Compound	Space group	Case	Method	Result	experiment
GeSi₃	R3m, No. 160	Ga substituting for Ge, 1 in 7	GGA-PBE	a-axis lattice constant 3.903 Å; lattice parameter c 19.26 Å; average distance from the dopant site to its 4 nearest neighbors 2.407 Å; atomic volume change ΔΩ/Ω0 0.130 %	-
BiSb₃S₃Te₃	-	isolated sheet	r²SCAN	calculated largest energy gap near the Fermi level 0.905 eV; calculated energy separation between the highest filled and lowest empty states 0.905 eV	-
CdI2-type SnSe₂	-	isolated sheet, 5 layers	PBE+D3(BJ)	calculated minimum direct band gap 0.839 eV	bulk SnSe2 (CdI2 type, P-3m1): smallest direct gap = 1.62 eV (single crystal, 300 K, forbidden direct transitions, optical absorption edge)
monoclinic NaOH	P21/m	(110) surface, 9.4 Å film	MS2	calculated band gap Eg 3.2 eV	-
GeSiO₄(100) surface	Pmn2₁, No. 31	7.0 Å film	HSE06@PBE	calculated band gap Eg 2.8 eV	-
ZnCdTe₂(11-20) surface	P3m1, No. 156	11.0 Å film	LDA	conduction band minimum below the vacuum level 3.9 eV	-
rock-salt AgCl(001) surface	-	5.6 Å film	GGA-PBEsol	calculated minimum direct band gap 2.205 eV	bulk AgCl (Fm-3m): smallest direct gap = 5.15 eV (single crystal, direct transition at zone centre)
SrBa₃	Fm-3m, No. 225	-	PBE+D3(BJ)	near-Fermi-level density of states (DOS, window half-width ≈ 0.2 eV) 1.439 states/eV per atom; Fermi-surface average of vF 2.655 10⁵ m/s	-
Cu₂NiCoMn₄Sb₄	I-42m, No. 121	-	GGA-PBEsol	ρ_calc 7.741 g/cm³; nearest-neighbor distance averaged over all atoms 2.521 Å; a-axis lattice constant 5.872 Å; lattice parameter c 11.84 Å; mean nearest-neighbour (NN) distance of cobalt for a coordination number of 8 2.507 Å; mean nearest-neighbour (NN) distance of nickel for a coordination number of 8 2.533 Å	-
NbPS	Immm	neutral S-on-Nb antisite, 30-atom cell	r²SCAN	near-Fermi-level density of states (DOS, window half-width ≈ 0.4 eV) 0.332 states/eV per atom	-
HfGe₂N₄	Fd-3m, No. 227	-	PET-OMat-S+D3(BJ) (machine-learned potential)	formation energy -0.5 eV per atom	-
AlGa₄As₅	R3m, No. 160	-	GGA-PBEsol	a-axis lattice constant 4.023 Å; lattice parameter c 49.26 Å	-